DFT results

| Formula | Space group | System | Theory | Computed band gap [eV] | experiment |
|---|---|---|---|---|---|
| ordered Ge<sub>0.5</sub>Si<sub>0.5</sub> | P6<sub>3</sub>mc | - | HSE06 hybrid DFT | 1.06 | Ge0.5Si0.5 (alloy, amorphous): optical gap = 1.45 eV (film, hydrogenated a-Si,Ge:H, about 50 at.% Ge, glow discharge, Tauc plot) |
| Bi1 Cl3 | Pnnm | - | HSE06 hybrid DFT | 3.75 | - |
| Cu1 P1 Se1 | Cmc2<sub>1</sub> | - | HSE06 hybrid DFT | 1.16 | - |
| F12 H8 K2 Pd1 | P-1 | - | HSE06 hybrid DFT | 3.99 | - |
| Sr4Bi2O | I4mm | start: r²SCAN | GW (G0W0 from r2SCAN) | 1.91 | - |
| C4 N4 Pt1 Zn1 | Immm | non-spin-polarized | r2SCAN meta-GGA | 1.74 | - |
| Pd5Cd4Si | P4/mmm | - | r2SCAN meta-GGA | 0.00 | - |
| ordered CuAs<sub>1.5</sub>P<sub>0.5</sub> | P-1 | - | DD-r2SCANH with spin-orbit coupling | 0.97 | - |